Within HSE, O$_{\mathrm{i}}$ in o-HfO$_2$ [Pca2$_1$] (net spin 1 μB at charge -1 and 0 μB at charge -2) (remark: one charge is never the lowest (negative U); from an extrapolated curve; such barriers missed their lab check, and real ones can be far lower) is found to have a classical capture barrier from the configuration-coordinate curves (hole capture at charge -2) of 0.04 eV.
Within G0W0 from r²SCAN + r²SCAN relaxation energies, Ti on Si's site in ZrSiO4 [I41/amd] (remark: less sure for a partly filled d or f shell; the host's gap may be too narrow; not converged with the cell's size; not checked against measurements) is found to have a transition level above valence band (0/-1) of 6.08 eV.
the reaction in water in which HF and H$_3$O⁺ jointly split the Hf–N bond of a HfF$_3$-NHHf(OH)$_3$ cluster mimicking an oxidized hafnium nitride surface (3 further explicit waters, etchant at 1 mol/L, its parts already together, a path on which the metal first binds the new group) was studied in ωB97M-V/SMD//B3LYP-D4 (remark: this method missed its lab check; the metal has fewer neighbors than in many solids, so may react far more easily than its film; the metal may hold too few waters; ωB97M-V's barriers on metals are below measured ones; forms with a further bridge, which can be much lower, were left out), where its Gibbs energy barrier at 25 °C (largest rise from the reactants or any minimum reached first) equals 48.7 kJ/mol and its log10 of the Eyring rate per bond in s⁻¹ (25 °C, 1 mol/L of preassociated etchant) equals 4.3.
Hf(NH$_3$)I$_4$* → Hf(NH$_2$)I$_4$* + H* on Hf/N-terminated HfN(100) was studied in rev-vdW-DF2 (remark: this method puts whole depositions too far uphill), where its reaction energy (each species adsorbed separately) equals -0.41 eV.
Within r²SCAN on r²SCAN+rVV10 geometries, an N atom (bonded to 2 H, and to Ti of the surface) of intact adsorbed NH2 on TiN(111) with a complete NH monolayer at the would-be N positions (coverage 1.08 per nm²) (remark: an idealized termination; at best metastable, as a reacted form is lower; a bond of the surface opens; the hole is probably overscreened in this small cell) is found to have a Bader charge of N (with the core hole, counting its charge) of -1.35 e and an adsorbate's gain of Bader electrons with the core hole (which overstates the charge transfer) of 0.66.
Within G0W0 from r²SCAN + r²SCAN relaxation energies, Bi on Mg's site in rutile MgF2 [P42/mnm] (remark: spin-orbit coupling matters here, and is left out; the host's gap may be too narrow; not converged with the cell's size; not checked against measurements) is found to have a transition level above valence band (+1/0) of 8.59 eV, a transition level above valence band (0/-1) of 10.05 eV and a transition level above valence band (-1/-2) of 10.65 eV.
Within GGA-PBEsol, Si migration by the interstitial mechanism in BN [F-43m] (path: the lowest for long-range travel, charge +2) (remark: not checked against measurements) is found to have a migration barrier of 3.89 eV.
Within GGA-PBEsol, the band of the Ge-Si stretch of SiH3 bonded to Ge (mixed with the motion of the slab's own bonds; one mode per cell) at the reacting site after the step SiH3CH3(g) → SiH3* + CH3* (at the two atoms of one dimer (bare Si and bare Ge)) on otherwise H-covered Si(001)-2×1 (2.4 nm² cell) (remark: the product may have lower forms; less sure, as it couples to atoms that were held) is found to have a harmonic wavenumber of 347 cm-1.